DFT results

Q: What does r2SCAN+rVV10 give for bis(cyclopentadienyl)dimethylhafnium adsorbed on clean Mo(110) (1.12 nm² cell) (remark: the adsorbed molecule has a nearly broken bond)?
A: The shortest distance from the molecule's Hf to the surface's Mo is 2.96 Å, the shortest distance from the molecule's C to the surface's Mo is 2.28 Å, the elongation of the molecule's most stretched Hf-C bond on adsorption is 23 % and the net Bader charge of the adsorbed molecule is -0.77 e.